Pd2CuAg in P4/mmm, (111) slab, sites: 1; RPA, on RPBE's structures; adsorption energy of O in the RPA 0.92 eV; adsorption energy of OH in the RPA 0.28 eV; adsorption energy of O less that of OH in the RPA 0.64 eV
CoAu3Sb8 in R-3; DFT (r2SCAN); shear modulus 43 GPa; Young's modulus 110 GPa
Mg6PdO8 in Fm-3m; DFT (r2SCAN); density 4.24 g/cm³; cohesive energy 4.99 eV/atom
CrTi2N3 in P4/nmm, (112) surface; DFT (r2SCAN); work function 3.4 eV
Cd2Zn3O5 in Pna2_1, (130) slab; DFT (r2SCAN); surface energy 1.0 J/m2
Cs8USn7I8O48 in C2; DFT (r2SCAN); volume 19 Å³/atom
NiZnAs in P-42m; DFT (r2SCAN); net moment 0.0 μB/atom
GeOsS in P212121; r2SCAN+rVV10; shear modulus 128 GPa; Young's modulus 309 GPa
Cu6Al7GeO15(OH) in Pm; r2SCAN+U+rVV10; density 4.91 g/cm³; energy above competing phases 42 meV/atom
V8GaSi7As8 in P-4m2, (001) slab; DFT (r2SCAN); surface energy 1.0 J/m2
Ir6BeGa4Al in P21, (061) surface; DFT (r2SCAN); surface energy 2.0 J/m2
Cs6ICl5 in P4/mmm; r2SCAN+rVV10; net moment 0.0 μB/atom
Ca2AgN in Cmcm, (001) surface; DFT (r2SCAN) (remark: on (001), with the saddle 0.40 eV below the gas); barrier to splitting gaseous NH3 in r2SCAN 0.00 eV
Mg2ZnO3 in P-3m1; hybrid DFT (HSE06); calculated band gap 5.0 eV
NaLiAl2O4 in P2/m; DD-RSH-CAM; calculated excess of the least direct gap over the band gap by DD-RSH-CAM 0.00 eV
Si24O48(O2) in R3m; DFT (r2SCAN); density 1.46 g/cm³; energy above competing phases 23 meV/atom; cohesive energy 6.35 eV/atom
Cu2Ti5O12 in P2_1/c, (100) slab; r2SCAN+U; surface energy 0.6 J/m2
Zr4Ta4N11 in C2/m; DFT (r2SCAN); net moment 0.0 μB/atom
Cs2Pd3Te4 in Fmmm, (001) surface; r2SCAN+rVV10; surface energy 0.2 J/m2
CaY6ThC10 in Pm; DFT (r2SCAN); shear modulus 53 GPa; Young's modulus 135 GPa
Zr4MoC2N2 in I4/mmm; DFT (r2SCAN); net moment 0.0 μB/atom
Th2CoSi3 in Fmmm; DFT (r2SCAN); density 8.48 g/cm³; energy above competing phases -41 meV/atom; cohesive energy 5.89 eV/atom; states at Fermi level 0.34 per eV per atom
GaAsSe in Pbam, interstitial H; the study of a defect (r2SCAN+rVV10, against HSE06's band edges); defect's formation energy in mid-gap, under the growth that favours it 1.43 eV
Na10SnW3S16 in I-4, element: Na, temperature: 600, vacancies: 2; PET-MAD corrected by r2SCAN, by classical dynamics; log10 of Na's tracer diffusion coefficient (or its upper limit) at 600 K with 2% of its sites empty, in dynamics under a potential corrected by DFT -4.82 cm²/s; log ionic conductivity of Na (or its upper limit) at 600 K with 2% of its sites empty 0.09 log₁₀ of S/cm; activation energy of Na's diffusion with 2% of its sites empty, in dynamics under a potential corrected by DFT 0.16 eV
Ca2Cd2As2Se in R-3m; G0W0 from r2SCAN (with r2SCAN's spin-orbit coupling added); calculated least direct gap by G0W0 with spin-orbit coupling 1.76 eV; calculated excess of the least direct gap over the band gap by G0W0 with spin-orbit coupling 0.00 eV
TiTaC2 in R-3m; DFT (r2SCAN); volume 11 Å³/atom
(NH4)3RbSn4Cl8F4 in P1; HSEsol; calculated band gap 3.8 eV
RbCdBr3 in Pnma, (110) slab; DFT (r2SCAN) (remark: perhaps lowered by a distortion); surface energy 0.2 J/m2
MgMoN2 in P6_3/mmc, start: r²SCAN; G0W0 from r2SCAN; least direct gap by G0W0 from r2SCAN 2.24 eV; excess of the least direct gap over the band gap by G0W0 from r2SCAN 0.95 eV
Mg2Pd6B in P6_3mc; DFT (r2SCAN); density 8.84 g/cm³; energy above competing phases 37 meV/atom; cohesive energy 4.36 eV/atom; states at Fermi level 0.26 per eV per atom
Bi2Te3 in Fddd; r2SCAN+rVV10; net moment 0.0 μB/atom
Li7GaNb8O16 in P-3m1; DFT (r2SCAN); shear modulus 88 GPa; Young's modulus 222 GPa